Computed values

Compound, Space group, Case, Functional, Remark, Result
rhombohedral Sc2GeSb, R-3m, -, r2SCAN, -, lowest optical phonon frequency at Γ (imaginary shown as negative) 128.0 1/cm
trigonal TaCo2Sb2, P-3m1, -, PET-OMat-S (machine-learned potential), -, ΔE_f -0.10 eV atom⁻¹
cubic Fr2ScInI6, Fm-3m, -, r2SCAN, -, atomic volume 47.6 Å³/atom
rhombohedral Cd2Fe3Si, R-3m, "biaxial ε_∥ = +1.6%, (0001) plane", PBEsol, without LO-TO splitting, highest-frequency Γ mode without LO–TO splitting 414 1/cm